First-principles data

the reaction CH3CH2CH2CH* → CH3CH2CH2C* + H* on Ir(111) by harmonic transition-state theory on RPBE//rev-vdW-DF2 (remark: the saddle is mainly another motion than the bond's breaking) → log10 of the forward rate coefficient in s⁻¹ at 200 °C 11.8, log10 of the forward rate coefficient in s⁻¹ at 300 °C 11.9, log10 of the forward rate coefficient in s⁻¹ at 400 °C 12.0, log₁₀(k_−1/s⁻¹), reverse step, per site with θ = 1 for each reacting adsorbate, T = 300 °C 2.6
clean Mo(110), ordered monolayer of the amine C12H27N (R-NH2 → RNH2*, R = dodecyl), 3.58 molecules per nm², 1 per cell by r2SCAN+rVV10 on rev-vdW-DF2 geometries (remark: not checked against measurements) → SAM formation energy per molecule vs the unfunctionalized surface and gas-phase precursor (negative if exothermic) -2.17 eV, work function of the unfunctionalized surface 4.76 eV
gaseous Hf(CF3)(OMe)3, name: trimethoxo(trifluoromethyl)hafnium by binary-encounter-Bethe (BEB) theory on Hartree-Fock orbitals with an ωB97M-V threshold (remark: not checked against measurements; Hartree-Fock's electronic state may differ from DFT's) → total electron-impact ionization cross section at the peak 20.0 Å², electron energy at the ionization cross section maximum 96 eV
amorphous In-Ga-Zn-O (In:Ga:Zn = 1:3:6), Zn atom (bonded to 4 O; 3.86 Å from the defect) at an O vacancy holding two H (charge 0; as two H on metals; the missing O was bonded to 1 Ga and 3 Zn; nearest metals Zn at 2.0 Å, Zn at 2.1 Å, Ga at 2.6 Å, Zn at 2.8 Å and Zn at 3.3 Å) by DFT-r2SCAN (remark: not checked against measurements; a learned potential made the glass; with the core hole its sign may differ) → Zn 1s binding energy shift without final-state effects, relative to the Zn average in the defect-free film -0.03 eV, initial-state chemical shift of the Zn 1s XPS binding energy from the same atom's defect-free value 0.03 eV